Simulation summary

thallium cadmium trichloride [Pnma, No. 62]
functional: r2SCAN+rVV10
shear modulus: 12 GPa
E-modulus: 32 GPa

Ga4SbP3 [P63mc]
functional: r2SCAN+rVV10
shear modulus: 50 GPa
E-modulus: 123 GPa

Be2InTaN4 [I-42m, No. 121]
functional: r2SCAN+rVV10
shear modulus: 80 GPa
E-modulus: 208 GPa

Ba5P3 [Pnma, No. 62]
functional: r2SCAN+rVV10
shear modulus: 16 GPa
E-modulus: 41 GPa

Au4Ge3P5 [Pc, No. 7]
functional: r²SCAN
shear modulus: 43 GPa
E-modulus: 112 GPa

Ba3MgSn3 [Pmmn, No. 59]
functional: r²SCAN
shear modulus: 19 GPa
E-modulus: 46 GPa

Y2PtTe2 [Pnma]
functional: r2SCAN+rVV10
shear modulus: 26 GPa
E-modulus: 70 GPa

Y4Mg4ON2Se5BrF [P-1, No. 2]
functional: r2SCAN+rVV10
shear modulus: 47 GPa
E-modulus: 119 GPa

KNaSbOF5 [P4212, No. 90]
functional: r²SCAN
shear modulus: 11 GPa
E-modulus: 30 GPa

Pd4Au2Hg2Sb [Cmmm, No. 65]
functional: r²SCAN
shear modulus: 20 GPa
E-modulus: 56 GPa

MnNi3 [P63/mmc, No. 194]
functional: r²SCAN
shear modulus: 81 GPa
E-modulus: 213 GPa

Sc2InO [Cmcm, No. 63]
functional: r2SCAN+rVV10
shear modulus: 48 GPa
E-modulus: 126 GPa

RuAl2 [I4/mmm, No. 139]
functional: r²SCAN
shear modulus: 139 GPa
E-modulus: 333 GPa

W12Po2Se11S11 [P3]
functional: r2SCAN+D4
shear modulus: 35 GPa
E-modulus: 85 GPa

La2NiHfO6 [P21/c]
functional: r2SCAN+U+rVV10
shear modulus: 74 GPa
E-modulus: 195 GPa

Nb3Ni11TlSb2 [P4/mmm]
functional: r²SCAN
shear modulus: 38 GPa
E-modulus: 100 GPa

In2GaN3 [Cm, No. 8]
functional: r²SCAN
shear modulus: 71 GPa
E-modulus: 185 GPa

VO(SeO3)F [P21, No. 4]
functional: r2SCAN+rVV10
shear modulus: 24 GPa
E-modulus: 58 GPa

Cr2SnF8 [P-1, No. 2]
functional: r²SCAN
shear modulus: 20 GPa
E-modulus: 47 GPa

Ti4WGe3 [I4/mcm]
functional: r²SCAN
shear modulus: 87 GPa
E-modulus: 222 GPa

V57Te7 [Im-3m]
functional: r²SCAN
shear modulus: 67 GPa
E-modulus: 180 GPa

In2TeSe2 [I41md]
functional: r2SCAN+rVV10
shear modulus: 12 GPa
E-modulus: 29 GPa

Rb4P3 [Cmcm, No. 63]
functional: r2SCAN+rVV10
shear modulus: 11 GPa
E-modulus: 27 GPa

Ta3Mo3N4 [P4mm, No. 99]
functional: r2SCAN+rVV10
shear modulus: 185 GPa
E-modulus: 469 GPa

BaCdSiTe4 [Ama2]
functional: r2SCAN+rVV10
shear modulus: 12 GPa
E-modulus: 31 GPa

Th2TaVN6 [P21/c, No. 14]
functional: r²SCAN
shear modulus: 128 GPa
E-modulus: 328 GPa

lutetium sesquiselenide [Ia-3, No. 206]
functional: r²SCAN
shear modulus: 27 GPa
E-modulus: 69 GPa

Sr8Cu4(NO4)(AsO4)7 [Pm, No. 6]
functional: GGA-PBEsol
shear modulus: 19 GPa
E-modulus: 53 GPa

YCuAl [P-62m, No. 189]
functional: r²SCAN
shear modulus: 45 GPa
E-modulus: 115 GPa

Ni5MnO6 [P-3m1, No. 164]
functional: r2SCAN+U
shear modulus: 100 GPa
E-modulus: 257 GPa

Li2CdCl4 [Fd-3m, No. 227]
functional: r2SCAN+rVV10
shear modulus: 10 GPa
E-modulus: 27 GPa

Na2PtCuAl4Ge2 [P4mm, No. 99]
functional: r²SCAN
shear modulus: 36 GPa
E-modulus: 93 GPa